According to LAK on r2SCAN geometries, an In atom (bonded to 5 O; 3.47 Å from the defect) at an O vacancy (charge +2; the missing O was bonded to 2 In and 2 Zn; nearest metals Zn at 2.2 Å, In at 2.4 Å, In at 2.5 Å, Zn at 2.7 Å and Ga at 3.4 Å) in a-In–Ga–Zn–O with cation ratio In:Ga:Zn = 3:1:1 (remark: such values missed their lab check, which had only other elements; a learned potential made the glass) has a ¹¹⁵In quadrupolar coupling constant C_Q of 205 MHz. According to r2SCAN, an In atom (bonded to 6 O; 3.66 Å from the defect) at an O vacancy (charge +2; the missing O was bonded to 2 In and 1 Zn; nearest metals In at 2.3 Å, In at 2.6 Å, Zn at 2.8 Å, Ga at 2.9 Å and Ga at 3.4 Å) in a-In–Ga–Zn–O with cation ratio In:Ga:Zn = 3:2:1 (remark: such values missed their lab check, which had only other elements; a learned potential made the glass) has a ¹¹⁵In quadrupolar coupling constant C_Q of -149 MHz and an electric-field-gradient (EFG) asymmetry η of 0.45. At the r2SCAN with semicore states level, an In atom (bonded to 6 O at 2.05 to 2.39 Å) in a-In–Ga–Zn–O with cation ratio In:Ga:Zn = 2:2:1 (defect-free, quenched sample 3) (remark: such values missed their lab check, which had only other elements; a learned potential made the glass) shows a ¹¹⁵In quadrupolar coupling constant C_Q of 247 MHz. At the r2SCAN level, an In atom (bonded to 6 O; 3.49 Å from the defect) at interstitial H (charge -1; as H on metal; nearest metals In at 1.8 Å, In at 1.9 Å, Ga at 2.8 Å, Ga at 3.2 Å and In at 3.5 Å) in amorphous In-Ga-O with In:Ga = 3:1 (remark: such values missed their lab check, which had only other elements; a learned potential made the glass; usually not the lowest form at this charge; the sign means little, as η is near 1) shows a ¹¹⁵In quadrupolar coupling constant C_Q of -234 MHz and an electric-field-gradient (EFG) asymmetry η of 0.98. At the r2SCAN level, an In atom (bonded to 5 O; to 6 O without the defect; 3.44 Å from the defect) at an O vacancy (charge +2; the missing O was bonded to 1 In, 1 Ga and 1 Zn; nearest metals Zn at 2.4 Å, Ga at 2.7 Å, In at 2.8 Å, Zn at 3.2 Å and Zn at 3.3 Å) in a-In–Ga–Zn–O with cation ratio In:Ga:Zn = 5:1:6 (remark: such values missed their lab check, which had only other elements; a learned potential made the glass; the sign means little, as η is near 1) shows a ¹¹⁵In quadrupolar coupling constant C_Q of -204 MHz and an electric-field-gradient (EFG) asymmetry η of 0.94. According to LAK on r2SCAN geometries, an In atom (bonded to 5 O at 2.09 to 2.18 Å) in a-In–Ga–Zn–O with cation ratio In:Ga:Zn = 5:1:3 (defect-free, quenched sample 3) (remark: such values missed their lab check, which had only other elements; a learned potential made the glass) has a ¹¹⁵In quadrupolar coupling constant C_Q of 251 MHz. According to HSE06 on r2SCAN geometries, an In atom (bonded to 6 O; 3.89 Å from the defect) at interstitial H (charge -1; as H on metal; nearest metals Zn at 1.7 Å, In at 1.8 Å, Ga at 2.5 Å, Zn at 3.3 Å and Zn at 3.3 Å) in amorphous InGaZnO4 (cooled at 270 K/ps) (remark: such values missed their lab check, which had only other elements; a learned potential made the glass; usually not the lowest form at this charge) has a ¹¹⁵In quadrupolar coupling constant C_Q of 222 MHz. At the LAK on r2SCAN geometries level, an In atom (bonded to 6 O; to 5 O without the defect; 3.68 Å from the defect) at interstitial H (charge -1; as H on metal; nearest metals Ga at 1.6 Å, Zn at 2.4 Å, In at 2.7 Å, In at 3.3 Å and In at 3.3 Å) in a-In–Ga–Zn–O with cation ratio In:Ga:Zn = 2:1:1 (remark: such values missed their lab check, which had only other elements; a learned potential made the glass; usually not the lowest form at this charge) shows a ¹¹⁵In quadrupolar coupling constant C_Q of -251 MHz. At the LAK on r2SCAN geometries level, an In atom (bonded to 6 O; 3.12 Å from the defect) at interstitial H (charge +1; as a hydroxyl; nearest metals Zn at 2.4 Å, Zn at 2.6 Å, Zn at 2.6 Å, Zn at 2.6 Å and Zn at 2.7 Å) in amorphous In-Zn-O with In:Zn = 1:2 (remark: such values missed their lab check, which had only other elements; a learned potential made the glass; the structure isn't a minimum in HSE06) shows a ¹¹⁵In quadrupolar coupling constant C_Q of 161 MHz. According to r2SCAN, an In atom (bonded to 5 O at 2.07 to 2.20 Å) in amorphous In-Zn-O with In:Zn = 2:1 (defect-free, quenched sample 1) (remark: such values missed their lab check, which had only other elements; a learned potential made the glass) has a ¹¹⁵In quadrupolar coupling constant C_Q of 142 MHz and an electric-field-gradient (EFG) asymmetry η of 0.82. At the r2SCAN level, an In atom (bonded to 6 O at 2.09 to 2.31 Å) in amorphous In-Ga-Zn oxide (In:Ga:Zn = 1:1:2) (defect-free, quenched sample 1) (remark: such values missed their lab check, which had only other elements; a learned potential made the glass; the sign means little, as η is near 1) shows a ¹¹⁵In quadrupolar coupling constant C_Q of 221 MHz and an electric-field-gradient (EFG) asymmetry η of 0.96. According to HSE06 on r2SCAN geometries, an In atom (bonded to 6 O; 3.66 Å from the defect) at an O vacancy (charge 0; the missing O was bonded to 3 In; nearest metals In at 1.9 Å, In at 2.4 Å, In at 3.1 Å, In at 3.7 Å and In at 3.8 Å) in In₂O₃ (amorphous) (remark: such values missed their lab check, which had only other elements; a learned potential made the glass; the structure isn't a minimum in HSE06; it may ionize in a larger cell; includes a lasting rearrangement of the glass) has a ¹¹⁵In quadrupolar coupling constant C_Q of -162 MHz.